Calculated properties

With r²SCAN, we obtain for NiPtRuTa (Pmmm) a density of 15.78 g/cm³, a mean distance to the nearest neighbour of 2.657 Å, a lattice constant a of 3.723 Å, a lattice constant b of 3.791 Å, a lattice constant c of 3.995 Å and a mean distance from the Ni site to its 12 nearest neighbours of 2.714 Å.

With HSE06, we obtain for ZrTiPd2Si2 (R3m) (+1.6% biaxial strain in the (11-20) plane) a calculated band gap of 0.91 eV.

Calculations on Nb6CuP2 (P-62m) with PBEsol+DMFT yield a calculated band gap of 0.00 eV.

With r²SCAN, we obtain for Zr3Pd4In2 (P-3m1) (at 9 GPa) a density of states within about 0.2 eV of the Fermi level of 0.474 states/eV per atom.

With LDA, we obtain for MnN3Sr3 (P6_3/m) (under biaxial strain of +1% in the (0001) plane) a net magnetic moment of 0.17 μB/atom.

With BEEF-vdW, we obtain for BaO3Sr3 (Imm2) (remark: doubtful) a mean electron effective mass of 0.32 m_e.

With PET-MAD-S 1.6 (machine-learned potential), we obtain for As2BiCd4K4Sb (I4mm) a lowest optical phonon at the zone centre (negative if imaginary) of 49.57 cm⁻¹.

Calculations on MnSe8Ti4 (R-3m) with TASK yield a net magnetic moment of 0.53 μB/atom.

With PET-OMat-S (machine-learned potential), we obtain for Cs2NaFeBr6 (Fm-3m) (remark: not the ground state; without LO-TO splitting) a highest zone-center phonon frequency of 172 cm-1.

Calculations on Ni7V (Fm-3m) with PBEsol yield a volume of 10.6 Å³/atom.

With HSE06+D3(BJ), we obtain for C6H11NO2 (P-1) (+0.5% uniaxial deformation along [010]) (remark: doubtful: a label or description may not fit the structure that was computed) a calculated band gap of 6.58 eV.

With r²SCAN, we obtain for Ni2O5Sr3 (Cmmm) a net magnetic moment of 0.01 μB/atom.